First-principles data

Formula  Method  Result
gaseous WI6  PBE0-D3(BJ)  distance from the central W to the ligand I atom 2.678 Å; IAO charge on the central W 0.78 e; QTAIM charge on the central W 1.66 e
gaseous WOI3  PBE0-D3(BJ)  central W to ligand I bond distance 2.599 Å; central W to ligand O bond distance 1.668 Å; intrinsic atomic orbital (IAO) charge on the central W 1.06 e; Bader charge of the central W atom 1.86 e